{"compound": "amorphous In-Ga-Zn-O (In:Ga:Zn = 4:1:1)", "system": "Zn atom (neighbours O at 1.90, 1.97 and 2.01 Å; H at 1.65 Å; nearest metal Ga at 2.89 Å; 1.65 Å from the defect) at interstitial H (charge -1; as H on metal; nearest metals Zn at 1.7 Å, Ga at 1.7 Å, Zn at 2.3 Å, Zn at 2.7 Å and Ga at 3.1 Å)", "method": "r2SCAN", "remark": "not checked against measurements; a learned potential made the glass; usually not the lowest form at this charge; without the cell's charged background, about 0.2 eV higher per unit of positive charge; with the core hole its sign may differ", "Zn 1s binding energy shift without final-state effects, relative to the Zn average in the defect-free film [eV]": 0.37, "initial-state contribution to the Zn 1s binding energy shift, referenced to the same atom with no defect present [eV]": -0.05}
{"compound": "amorphous In-Ga-Zn oxide (In:Ga:Zn = 2:1:2)", "system": "Zn atom (bonded to 4 O; 2.57 Å from the defect) at an O vacancy (charge 0; the missing O was bonded to 1 In, 1 Ga and 2 Zn; nearest metals Zn at 1.5 Å, Ga at 1.7 Å, In at 1.9 Å, Zn at 2.6 Å and Zn at 3.6 Å)", "method": "r2SCAN", "remark": "not checked against measurements; a learned potential made the glass; with the core hole its sign may differ", "Zn 1s binding energy shift without final-state effects, relative to the Zn average in the defect-free film [eV]": 0.17, "initial-state contribution to the Zn 1s binding energy shift, referenced to the same atom with no defect present [eV]": 0.11}
{"compound": "amorphous In-Ga-Zn-O (In:Ga:Zn = 1:3:6)", "system": "Zn atom (bonded to 4 O; 3.66 Å from the defect) at an O vacancy holding two H (charge +2; as one H on metal and a hydroxyl; the missing O was bonded to 1 In, 1 Ga and 2 Zn; nearest metals Ga at 1.9 Å, Zn at 2.0 Å, Zn at 2.2 Å, In at 3.1 Å and Ga at 3.5 Å)", "method": "r2SCAN", "remark": "not checked against measurements; a learned potential made the glass; without the cell's charged background, about 0.2 eV higher per unit of positive charge; with the core hole its sign may differ", "Zn 1s binding energy shift without final-state effects, relative to the Zn average in the defect-free film [eV]": 0.55, "initial-state contribution to the Zn 1s binding energy shift, referenced to the same atom with no defect present [eV]": -0.06}
{"compound": "amorphous InGaZnO4 (cooled at 270 K/ps)", "system": "Zn atom (bonded to 4 O; 3.32 Å from the defect) at interstitial H (charge -1; as a hydroxyl; nearest metals Zn at 2.6 Å, In at 2.7 Å, In at 2.7 Å, In at 2.7 Å and In at 2.9 Å)", "method": "r2SCAN", "remark": "not checked against measurements; a learned potential made the glass; it may ionize in a larger cell; metals trap two of the electrons, and in HSE06 such forms are almost never as stable as charge +1; without the cell's charged background, about 0.2 eV higher per unit of positive charge; with the core hole its sign may differ", "Zn 1s binding energy shift without final-state effects, relative to the Zn average in the defect-free film [eV]": -0.12, "initial-state contribution to the Zn 1s binding energy shift, referenced to the same atom with no defect present [eV]": -0.12}
{"compound": "amorphous In-Ga-Zn-O (In:Ga:Zn = 1:3:2)", "system": "Zn atom (bonded to 4 O; 2.67 Å from the defect) at an O vacancy holding one H (charge -1; as H on metal; the missing O was bonded to 1 In, 1 Ga and 1 Zn; nearest metals Zn at 1.5 Å, Ga at 1.6 Å, In at 2.4 Å, Ga at 3.1 Å and Zn at 3.3 Å)", "method": "r2SCAN", "remark": "not checked against measurements; a learned potential made the glass; the structure isn't a minimum in HSE06; metals trap two of the electrons, and in HSE06 such forms are almost never as stable as charge +1; without the cell's charged background, about 0.2 eV higher per unit of positive charge; with the core hole its sign may differ", "Zn 1s binding energy shift without final-state effects, relative to the Zn average in the defect-free film [eV]": 0.16, "initial-state contribution to the Zn 1s binding energy shift, referenced to the same atom with no defect present [eV]": 0.12}
{"compound": "amorphous In-Ga-Zn oxide (In:Ga:Zn = 1:1:2)", "system": "Zn atom (bonded to 4 O; 3.47 Å from the defect) at an O vacancy holding one H (charge +1; as H on metal; the missing O was bonded to 1 In and 3 Zn; nearest metals Zn at 1.8 Å, In at 2.1 Å, Zn at 2.3 Å, Zn at 2.5 Å and Zn at 3.6 Å)", "method": "r2SCAN", "remark": "not checked against measurements; a learned potential made the glass; without the cell's charged background, about 0.2 eV higher per unit of positive charge; with the core hole its sign may differ", "Zn 1s binding energy shift without final-state effects, relative to the Zn average in the defect-free film [eV]": -0.09, "initial-state contribution to the Zn 1s binding energy shift, referenced to the same atom with no defect present [eV]": 0.10}
{"compound": "amorphous In-Ga-Zn-O (In:Ga:Zn = 1:1:4)", "system": "Zn atom (bonded to 4 O; 3.86 Å from the defect) at an O vacancy holding one H (charge +1; as H on metal; the missing O was bonded to 4 Zn; nearest metals Zn at 2.0 Å, Zn at 2.0 Å, Zn at 2.0 Å, Zn at 3.0 Å and Zn at 3.4 Å)", "method": "r2SCAN", "remark": "not checked against measurements; a learned potential made the glass; without the cell's charged background, about 0.2 eV higher per unit of positive charge; with the core hole its sign may differ", "Zn 1s binding energy shift without final-state effects, relative to the Zn average in the defect-free film [eV]": 0.03, "initial-state contribution to the Zn 1s binding energy shift, referenced to the same atom with no defect present [eV]": 0.01}
{"compound": "a-Ga-Zn-O (cation ratio Ga:Zn = 1:2)", "system": "Zn atom (neighbours O at 1.92, 1.99 and 2.02 Å; H at 1.64 Å; nearest metal Zn at 2.90 Å; 1.64 Å from the defect) at interstitial H (charge -1; as H on metal; nearest metals Zn at 1.6 Å, Zn at 1.7 Å, Zn at 2.9 Å, Ga at 3.0 Å and Zn at 3.2 Å)", "method": "r2SCAN", "remark": "not checked against measurements; a learned potential made the glass; usually not the lowest form at this charge; without the cell's charged background, about 0.2 eV higher per unit of positive charge; with the core hole its sign may differ", "Zn 1s binding energy shift without final-state effects, relative to the Zn average in the defect-free film [eV]": 0.63, "initial-state contribution to the Zn 1s binding energy shift, referenced to the same atom with no defect present [eV]": 0.48}
{"compound": "amorphous In-Zn oxide (In:Zn = 1:3)", "system": "Zn atom (with a share of the trapped electrons; neighbours O at 2.00, 2.03 and 2.10 Å; nearest metal Zn at 2.52 Å; 2.41 Å from the defect) at interstitial H (charge -1; as a hydroxyl; nearest metals Zn at 2.2 Å, Zn at 2.4 Å, Zn at 2.4 Å, Zn at 2.4 Å and Zn at 2.4 Å)", "method": "r2SCAN", "remark": "not checked against measurements; a learned potential made the glass; it may ionize in a larger cell; metals trap two of the electrons, and in HSE06 such forms are almost never as stable as charge +1; without the cell's charged background, about 0.2 eV higher per unit of positive charge; with the core hole its sign may differ", "Zn 1s binding energy shift without final-state effects, relative to the Zn average in the defect-free film [eV]": 0.81, "initial-state contribution to the Zn 1s binding energy shift, referenced to the same atom with no defect present [eV]": 0.51}
{"compound": "amorphous In-Ga-Zn-O (In:Ga:Zn = 5:1:3)", "system": "Zn atom (bonded to 5 O; 3.21 Å from the defect) at interstitial H (charge +1; as a hydroxyl; nearest metals Zn at 2.6 Å, In at 2.8 Å, Zn at 2.8 Å, In at 2.9 Å and Ga at 3.0 Å)", "method": "r2SCAN", "remark": "not checked against measurements; a learned potential made the glass; includes a lasting rearrangement of the glass; without the cell's charged background, about 0.2 eV higher per unit of positive charge; with the core hole its sign may differ", "Zn 1s binding energy shift without final-state effects, relative to the Zn average in the defect-free film [eV]": -0.45, "initial-state contribution to the Zn 1s binding energy shift, referenced to the same atom with no defect present [eV]": -0.03}
{"compound": "a-In-Zn-O (cation ratio In:Zn = 1:2)", "system": "Zn atom (neighbours O at 1.90, 1.97 and 2.02 Å; H at 1.72 Å; nearest metal Zn at 2.75 Å; 1.72 Å from the defect) at an O vacancy holding one H (charge -1; as H on metal; the missing O was bonded to 1 In and 2 Zn; nearest metals Zn at 1.8 Å, Zn at 2.0 Å, In at 2.2 Å, In at 3.2 Å and Zn at 3.3 Å)", "method": "r2SCAN", "remark": "not checked against measurements; a learned potential made the glass; it may ionize in a larger cell; metals trap two of the electrons, and in HSE06 such forms are almost never as stable as charge +1; without the cell's charged background, about 0.2 eV higher per unit of positive charge; with the core hole its sign may differ", "Zn 1s binding energy shift without final-state effects, relative to the Zn average in the defect-free film [eV]": 0.60, "initial-state contribution to the Zn 1s binding energy shift, referenced to the same atom with no defect present [eV]": 0.92}
{"compound": "amorphous In-Ga-Zn-O (In:Ga:Zn = 1:2:1)", "system": "Zn atom (bonded to 5 O; 3.59 Å from the defect) at an O vacancy holding one H (charge +1; as H on metal; the missing O was bonded to 1 In, 2 Ga and 1 Zn; nearest metals Ga at 1.8 Å, Ga at 2.1 Å, In at 2.2 Å, Zn at 2.4 Å and Zn at 3.6 Å)", "method": "r2SCAN", "remark": "not checked against measurements; a learned potential made the glass; without the cell's charged background, about 0.2 eV higher per unit of positive charge; with the core hole its sign may differ", "Zn 1s binding energy shift without final-state effects, relative to the Zn average in the defect-free film [eV]": -0.11, "initial-state contribution to the Zn 1s binding energy shift, referenced to the same atom with no defect present [eV]": 0.02}
{"compound": "amorphous In-Ga-Zn oxide (In:Ga:Zn = 5:1:6)", "system": "Zn atom (bonded to 4 O; 2.59 Å from the defect) at an O vacancy holding one H (charge -1; as H on metal; the missing O was bonded to 2 In and 2 Zn; nearest metals Zn at 1.8 Å, In at 2.0 Å, Zn at 2.3 Å, In at 2.7 Å and In at 3.7 Å)", "method": "r2SCAN", "remark": "not checked against measurements; a learned potential made the glass; it may ionize in a larger cell; metals trap two of the electrons, and in HSE06 such forms are almost never as stable as charge +1; without the cell's charged background, about 0.2 eV higher per unit of positive charge; with the core hole its sign may differ", "Zn 1s binding energy shift without final-state effects, relative to the Zn average in the defect-free film [eV]": -0.03, "initial-state contribution to the Zn 1s binding energy shift, referenced to the same atom with no defect present [eV]": 0.09}
{"compound": "amorphous In-Ga-Zn-O (In:Ga:Zn = 2:1:1)", "system": "Zn atom (bonded to 4 O; 3.73 Å from the defect) at an O vacancy (charge 0; the missing O was bonded to 1 In, 1 Ga and 1 Zn; nearest metals Zn at 1.5 Å, Ga at 1.7 Å, In at 2.1 Å, Ga at 2.9 Å and Zn at 3.5 Å)", "method": "r2SCAN", "remark": "not checked against measurements; a learned potential made the glass; with the core hole its sign may differ", "Zn 1s binding energy shift without final-state effects, relative to the Zn average in the defect-free film [eV]": -0.16, "initial-state contribution to the Zn 1s binding energy shift, referenced to the same atom with no defect present [eV]": 0.01}
{"compound": "a-Ga-Zn-O (cation ratio Ga:Zn = 2:1)", "system": "Zn atom (bonded to 4 O; to 5 O without the defect; 2.58 Å from the defect) at an O vacancy holding one H (charge +1; as H on metal; the missing O was bonded to 2 Ga and 2 Zn; nearest metals Ga at 1.8 Å, Zn at 2.1 Å, Ga at 2.4 Å, Zn at 2.6 Å and Ga at 3.4 Å)", "method": "r2SCAN", "remark": "not checked against measurements; a learned potential made the glass; without the cell's charged background, about 0.2 eV higher per unit of positive charge; with the core hole its sign may differ", "Zn 1s binding energy shift without final-state effects, relative to the Zn average in the defect-free film [eV]": -0.56, "initial-state contribution to the Zn 1s binding energy shift, referenced to the same atom with no defect present [eV]": -0.13}
{"compound": "a-In-Zn-O (cation ratio In:Zn = 1:1)", "system": "Zn atom (bonded to 3 O; to 4 O without the defect; 2.52 Å from the defect) at interstitial H (charge -1; as a hydroxyl; nearest metals Zn at 2.5 Å, Zn at 2.5 Å, Zn at 2.6 Å, In at 2.6 Å and In at 2.6 Å)", "method": "r2SCAN", "remark": "not checked against measurements; a learned potential made the glass; metals trap two of the electrons, and in HSE06 such forms are almost never as stable as charge +1; without the cell's charged background, about 0.2 eV higher per unit of positive charge; with the core hole its sign may differ", "Zn 1s binding energy shift without final-state effects, relative to the Zn average in the defect-free film [eV]": 0.99, "initial-state contribution to the Zn 1s binding energy shift, referenced to the same atom with no defect present [eV]": 0.72}
{"compound": "amorphous In-Ga-Zn-O (In:Ga:Zn = 4:2:3)", "system": "Zn atom (bonded to 4 O; 2.95 Å from the defect) at interstitial H (charge -1; as H on metal; nearest metals Zn at 1.8 Å, In at 1.9 Å, Zn at 3.0 Å, Zn at 3.1 Å and In at 3.2 Å)", "method": "r2SCAN", "remark": "not checked against measurements; a learned potential made the glass; usually not the lowest form at this charge; without the cell's charged background, about 0.2 eV higher per unit of positive charge; with the core hole its sign may differ", "Zn 1s binding energy shift without final-state effects, relative to the Zn average in the defect-free film [eV]": -0.17, "initial-state contribution to the Zn 1s binding energy shift, referenced to the same atom with no defect present [eV]": -0.06}
{"compound": "a-Ga-Zn-O (cation ratio Ga:Zn = 1:5)", "system": "Zn atom (bonded to 4 O; 3.93 Å from the defect) at interstitial H (charge -1; as a hydroxyl; nearest metals Zn at 2.5 Å, Zn at 2.5 Å, Zn at 2.6 Å, Zn at 2.6 Å and Zn at 3.1 Å)", "method": "r2SCAN", "remark": "not checked against measurements; a learned potential made the glass; metals trap two of the electrons, and in HSE06 such forms are almost never as stable as charge +1; includes a lasting rearrangement of the glass; without the cell's charged background, about 0.2 eV higher per unit of positive charge; with the core hole its sign may differ", "Zn 1s binding energy shift without final-state effects, relative to the Zn average in the defect-free film [eV]": 0.07, "initial-state contribution to the Zn 1s binding energy shift, referenced to the same atom with no defect present [eV]": 0.11}